Calculated properties

WSi2N4 on PtSeTe by r2SCAN+rVV10 with HSE06 band edges → conduction band offset ΔEc (positive if lower in PtSeTe) 0.647 eV